Simulation summary

| Formula | Space group | Case | Functional | Density of electronic states g(E) within roughly 0.2 eV on either side of the Fermi level [states/eV per atom] |
|---|---|---|---|---|
| Y3Pt2Ga4 | C2/m | (110) surface, 7.9 Å film | DFT-PBEsol | 0.652 |
| Nb$_{2}$W$_{8}$Mo(100) surface | No. 12 | 15.6 Å thick film | MGGAC | 0.562 |